Calculated properties

With rev-vdW-DF2//r²SCAN+rVV10, we obtain for the reaction Sn(CF3COO)2* + 2 F* → Sn vacancy + SnF2(CF3COO)2(g) at a top Sn atom (originally bonded to 6 F) on (001)-oriented SnF₄ surface (in-plane supercell area: 1.65 nm2) (remark: not checked against measurements; a state may be metastable) an E_des(etch product) of 2.86 eV. Calculations on the vapor-phase ligand metathesis of SiHCl(CH₃)₂ with SiH₄ giving SiH₂ClCH₃ and SiH₃CH₃ with r²SCAN-D4//ωB97X-D3(BJ) (remark: not checked against measurements) yield a ΔH_r(T = 298 K) of 12.1 kJ/mol. Calculations on an Os dopant on a Zr site in monoclinic zirconium dioxide (charge +2, spin 1, about C1 symmetry, nucleus: Zr with 7 O at 2.04 to 2.27 Å, 3.46 Å from the atom with the most spin) with r²SCAN on HSE06 geometries (remark: hardly checked against measurements for such a metal; the isotropic part lacks core polarization; in a test radical the isotropic part was over 25% off the all-electron value) yield a ⁹¹Zr anisotropic hyperfine coupling constant b (A∥ = a + 2b) of -1.04 MHz. With GGA-PBEsol, we obtain for the band of the up-and-down vibration of H bonded to three Rh (one mode per cell) at the reacting site before the step Et* + H* → C2H6 (earlier: C2H6 dissociates at a bond to H) on bare Rh(111) (1.0 nm² cell) (remark: such values missed their lab check in r2SCAN+rVV10) a ν̃_harm of 1137 cm^-1. Calculations on a Cl atom (bonded to Hf, and to Hf of the surface) of intact adsorbed HfCl4 on amorphous HfO2 with 6.7 F per nm² (coverage 0.84 per nm²) with r²SCAN ΔSCF on r²SCAN+rVV10 geometries (remark: its lab check passed, but had no case like this; one small patch, and a learned potential made the glass; the surface is metastable, as it has a lower form; a bond of the surface opens) yield a Cl 2p3/2 binding energy (referenced to the vacuum level of the adsorbate-free surface, calibrated to one measured line) of 204.19 eV. With LC-ωPBE-D3(BJ)/SMD//B3LYP-D4, we obtain for acid attack by aqueous H₃O⁺ on the silicon nitride model cluster SiF₃-N(SiH₃)₂ with hydrolysis of its Si–N bond (microsolvated by 6 extra waters, 1 mol/L etchant, associative route) (remark: this method missed its lab check; probably too high, as the hydronium must stay beside the bond) a G_rel of the reactant complex (RC) at 25 °C, with the infinitely separated reactants set to zero of 34.8 kJ/mol, a free energy of the Si–O bond-forming transition state TS1 relative to the isolated reactants at 25 °C of 41.1 kJ/mol, a ΔG for forming the first intermediate, an adduct, from the separate reactants at 25 °C of 23.0 kJ/mol, a Gibbs free energy change from the separated reactants to the second intermediate, an adduct, at 25 °C of 25.9 kJ/mol, a TS3 free energy referenced to the free reactants (H transfer, 25 °C) of 29.7 kJ/mol and a Gibbs free energy of the third intermediate (adduct) relative to the separated reactants at 25 °C of 9.9 kJ/mol. With r²SCAN+rVV10, we obtain for 2H-MoSe₂:S (P63/mmc, 6.25% Se-site substitution, [S] = 2.0×10²¹ cm⁻³) (bulk vdW solid, neutral dopant array, undoped-host lattice parameters from r2SCAN+rVV10, site point group 3m) (remark: not checked against measurements) an average first-shell distance around sulfur of 2.412 Å, an off-site displacement of the sulfur atom of 0.15 Å and an average nearest-neighbor distance of the replaced atom in the undoped crystal of 2.530 Å. With HSE, we obtain for interstitial H near the Si(001)/Al₂O₃ interface (0.0 Å into the amorphous Al2O3 from interface 2, the lower (001) face of Si against Al2O3, bonded to 1 Si at charge +1, bonded to 1 Si at charge -1) (remark: one site in one model; this method missed its lab check) a trap energy E_T − E_V for the +1/-1 transition, referenced to the Si valence band of 0.22 eV, a trap depth below the Si conduction band, +1/-1 transition of 0.90 eV, a (+1/-1) charge transition level above the VBM of amorphous Al₂O₃ of 3.65 eV and an E_CBM(a-Al₂O₃) − ε(+1/-1) of 1.79 eV. Calculations on the sixth transition state in the aqueous cleavage of the Ge-O bond of GeF3-OSi(OH)3 (a cluster model of a silicate of Ge) by OH⁻ (3 further explicit waters, etchant at 1 mol/L, associative path; at this point: Ge-O breaks) with B3LYP-D4/C-PCM yield a Ge(central)–O(leaving) bond length of 2.788 Å and a magnitude of the imaginary wavenumber of 56 cm^-1. With r²SCAN, we obtain for an O atom (bonded to 1 In and 3 Ga; 3.54 Å from the defect) at an O vacancy (charge +2; the missing O was bonded to 3 Ga; nearest metals Ga at 2.0 Å, Ga at 2.0 Å, Ga at 2.3 Å, Ga at 2.8 Å and Ga at 3.0 Å) in amorphous In-Ga mixed oxide with a molar In-to-Ga ratio of 1:5 (remark: not checked against measurements; a learned potential made the glass; without the cell's charged background, about 0.2 eV higher per unit of positive charge; with the core hole its sign may differ) an O 1s XPS binding energy shift (initial-state approximation) referenced to the mean of all O sites in the defect-free film of 1.34 eV and an initial-state oxygen 1s core-electron binding energy minus that of the same atom without the defect of 0.24 eV. Calculations on the surface step SiH₃N(CH₃)₂* → N(CH₃)₂* + SiH₃* on Si-terminated C54-TiSi₂(111) with a preadsorbed C₆H₆ coverage of 1.7 nm⁻² (periodic surface cell of 1.82 square nanometres) with harmonic transition-state theory on optB88-vdW//rev-vdW-DF2 (remark: the same calculation in rev-vdW-DF2 missed its lab check on clean surfaces' barriers; the barrier may be too high, as the path starts above the reactants' lowest state; any barrier to entering the layer is left out; may be too fast, as any rise to the separated fragments isn't counted) yield a log10 of the probability of reaction per impinging gas molecule at 300 °C, provided the layer does not block it of -0.1. Calculations on interstitial Ni in alpha-Al2O3 (space group R-3c) (charge +3, spin 1/2, about Ci symmetry, nucleus: Al with 6 O at 1.80 to 2.12 Å, 2.85 Å from the atom with the most spin, mean of 2 alike) with r²SCAN on HSE06 geometries yield a ²⁷Al quadrupolar coupling constant of 2.92 MHz and a N↑ − N↓ in the atom's Voronoi cell of -0.001 electrons. With r²SCAN+rVV10//rev-vdW-DF2, we obtain for CH₃NCHCCH₂ on the Al/Cu-terminated (101) facet of the θ phase of CuAl₂ (remark: the same calculation in rev-vdW-DF2 missed its lab check) an E_f [CH₄(g)/NH₃(g)/H₂(g) reference] of 4.30 eV. With r²SCAN, we obtain for an In atom (neighbours O at 2.04, 2.10, 2.13, 2.16 and 2.23 Å; nearest metal In at 3.04 Å; 4.28 Å from the defect) at an O vacancy (charge +1; the missing O was bonded to 2 In, 1 Ga and 1 Zn; nearest metals Ga at 2.2 Å, Zn at 2.2 Å, In at 2.4 Å, In at 2.7 Å and In at 3.2 Å) in In-Ga-Zn oxide (amorphous, 2:1:1 metal atomic ratio) (remark: not checked against measurements; a learned potential made the glass; this method's Ga and In couplings were 30 to 70% too small in two measured radicals; the isotropic part lacks core polarization; this form is never the stable one in HSE06) an A_iso(¹¹⁵In) of 50.5 MHz, a smallest-magnitude principal value of the ¹¹⁵In hyperfine tensor of 49.8 MHz, a principal hyperfine parameter A_ii of ¹¹⁵In (second largest in magnitude) of 50.0 MHz and a principal hyperfine parameter A_ii of ¹¹⁵In (largest in magnitude) of 51.9 MHz. Calculations on the reaction Mg-O + NH3 → Mg-NH2 + H-O of one molecule with one Mg-O bond in non-crystalline MgSiO₃ (at a representative 2.19 Å Mg–O bond, with the attacked Mg coordinated by 6 O, and the leaving O by 1 Si and 3 Mg at 90°, 90° and 99° to that bond) with PBE0-D3(BJ) on r²SCAN+rVV10 geometries (remark: the same calculation in r2SCAN+rVV10 missed its lab check on reaction energies; a learned potential made the glass; other bonds change too; the search is unsure in glasses with a metal) yield a reaction energy ΔE referenced to the isolated molecule and the bare glass, negative if favorable of 1.22 eV. With r²SCAN, we obtain for ZnO (P63mc) with Re on 2.78% of the Zn sites (1.2×10²¹ cm⁻³) (periodic array of neutral dopants, at the undoped r2SCAN lattice, second-lowest competing form, site symmetry m) (remark: not checked against measurements) a ΔE relative to the preferred form with site symmetry 1 of 0.19 eV, an average first-shell distance around rhenium of 2.024 Å, a min. NN distance of Re of 1.845 Å, a maximum nearest-neighbor (NN) distance d_max of Re of 2.106 Å, an off-site displacement of the rhenium atom of 0.56 Å and a total spin moment per impurity of 1.18 μ_B. Calculations on the reaction of HfI₄ with HCOOH to form Hf(HCOO)I₃ and HI in the gas phase with ωB97M-V//ωB97X-D3(BJ) (remark: this method missed its lab check on transition metals' reaction enthalpies) yield a ΔH_r(T = 298 K) of -18.9 kJ/mol, a reaction free energy ΔG at 100 °C and 1 bar of -18.4 kJ/mol, a reaction free energy ΔG at 200 °C and 1 bar of -18.5 kJ/mol, a reaction free energy ΔG at 300 °C and 1 bar of -18.7 kJ/mol and a reaction free energy ΔG at 400 °C and 1 bar of -19.1 kJ/mol. Calculations on 4L GaSe (AbbA/BccB/CbbC/BaaB) (anion positions in capital letters, lowest atomic plane first) with optB86b-vdW (remark: not checked against measurements) yield a lattice parameter fixed to that of the isolated monolayer of 3.773 Å, a change in electrostatic potential from the bottom vacuum to the top vacuum of -47.6 mV and an out-of-plane 2D polarization (positive upward) of -0.421 pC/m. With binary-encounter-Bethe (BEB) theory on G0W0 levels//ωB97X-D3(BJ), we obtain for gaseous Ge(O)H2 (name: dihydridooxogermanium) (remark: not checked against measurements) an electron ionization (EI) cross-section peak energy of 72 eV. With RPBE ΔSCF on r²SCAN+rVV10 geometries, we obtain for a surface Co atom (bonded to 9 Co, and to Al of the adsorbate; 0.1 Å below the adsorbate-free surface's top heavy atom; one of 2 alike) beside the adsorbed product of the step AlCl3 → AlCl2* + Cl* on clean (0001) surface of cobalt (adsorbed at a surface density of 1.19 × 10¹⁴ per cm²) (remark: its lab check passed, but had no case like this; the product may have lower forms; about the mean of a spin-split line) a cobalt 2p3/2 core-electron binding energy shift (ΔCEBE) from the same level in the substrate of -0.07 eV. With r²SCAN on HSE06 geometries, we obtain for Be on Al's site next to Sc on Al's site in wurtzite AlN (space group P63mc) (charge 0, spin 1/2, about C1 symmetry, nucleus: N with 4 Al at 1.89 to 1.90 Å, 2.88 Å from the atom with the most spin) a ¹⁴N nuclear quadrupole coupling constant of 0.24 MHz and a N↑ − N↓ in the atom's Voronoi cell of 0.049 electrons. Calculations on an In vacancy near the interface of HfO₂ on an In-terminated InAs(001) surface (1.0 Å in from the HfO₂-covered, cation-terminated bottom (001) surface of InAs, interface 2, site coordinated to 2 As and 2 O) with HSE (remark: one site in one model) yield a total spin magnetic moment (q = -2) of 1 μ_B, a minimum cross-vacancy O-As distance, q = -2 of 2.83 Å and a max. Hirshfeld spin per atom (As, q = -2) of 0.66 μ_B. Calculations on rutile TiO2 with 2 Sc for Ti and 1 Mo for Ti in 16 formula units (lowest arrangement found, stress-free, space group Fmm2, the ideal rutile cell's axes a ≤ b) with LDA (remark: the same calculation in PBEsol on the r2SCAN+rVV10 structure missed its lab check; the rutile cell can't hold a distortion that may lower it; functionals give different space groups) yield an electronic contribution to the permittivity along a of 7.17, an ε_∞ along b of 7.17 and a high-frequency dielectric constant along c of 8.30. Calculations on the band of the rock of CH3 bonded to N (mixed with the antisymmetric deformation of CH3 bonded to N; Si-N stretch of N bonded to two C and Si; the highest in wavenumber of 4 such; one mode per cell) at the reacting site after the step O-H* + SiMe2(NMe2)2 → O-SiMe(NMe2)2* + CH4 on alpha-cristobalite SiO₂ (101) surface carrying 4.9 × 10¹⁴ single silanols/cm² (slab model with a cell area of 1.6 nm²) with GGA-PBEsol (remark: such values missed their lab check in r2SCAN+rVV10; the product may have lower forms) yield a ν̃_harm of 1285 cm^-1.